First-principles data

| Formula | Space group | Functional | Result |
|---|---|---|---|
| tetragonal LaIrIn<sub>4</sub>Ga | P4/mmm | r2SCAN | ε′(633 nm) -4.7; Im(ε) at 633 nm 24 |
| Rh5Pd | P4/mmm | r2SCAN | atomic volume 14 Å³ per atom |
| cubic PdCuAuAl | F-43m | r2SCAN | distance between the nearest copper and gold atoms 2.65 angstrom; distance between the nearest palladium and aluminum atoms 2.65 angstrom; distance between the nearest palladium and copper atoms 2.65 angstrom |
| In3Al13S21 | Cm | HSE06 | calculated minimum direct band gap 3.78 eV; calculated fundamental gap including spin–orbit effects 3.73 eV |
| orthorhombic Pd<sub>2</sub>SnSb | Pmma | r2SCAN | D(E<sub>F</sub>) with spin-orbit interaction 0.38 per eV per atom |
| Mg12ZnIn3 | P4/mmm | r2SCAN | interband part of Im ε(ω) at a photon energy of 0.5 eV 108; interband part of Im ε(ω) at a photon energy of 0.75 eV 35; interband part of Im ε(ω) at a photon energy of 1 eV 48; interband part of Im ε(ω) at a photon energy of 1.25 eV 64; interband part of Im ε(ω) at a photon energy of 1.5 eV 28; interband part of Im ε(ω) at a photon energy of 2 eV 12 |
| tetragonal BaCu<sub>2</sub>Sn<sub>2</sub> | P4/nmm | r2SCAN | free-carrier plasma energy without interband screening 5.07 eV; lowest principal unscreened plasma frequency 3.69 eV; lowest-energy plasmon 11.86 eV; plasmonic figure of merit −ε′/ε″ at 633 nm 0.56; total solar absorptance of an opaque surface 41 %; visible light transmission (VLT) through a 10 nm film 46 % |
| AgScZrS4 | Imma | r2SCAN | effective mass of holes in the a direction 0.40 mₑ; hole effective mass along the c axis 0.70 mₑ; m<sub>h</sub>* along b 1.4 mₑ |
| Nb3V3Pt2 | R32 | r2SCAN | calculated fundamental gap including spin–orbit effects 0.00 eV |
| orthorhombic Y<sub>4</sub>IrAl<sub>3</sub> | Pmm2 | r2SCAN | stiffness matrix element C<sub>44</sub> 37.5 GPa; stiffness matrix element C<sub>55</sub> 26.0 GPa; stiffness matrix element C<sub>66</sub> 64.6 GPa |
| tetragonal MgPd<sub>5</sub>In<sub>2</sub> | I4/mmm | r2SCAN | calculated VBM–CBM gap 0.0 eV |
| monoclinic Ba<sub>3</sub>Ti<sub>4</sub>Ta<sub>4</sub>O<sub>21</sub> | C2/c | r2SCAN | B<sub>0</sub> 152 GPa |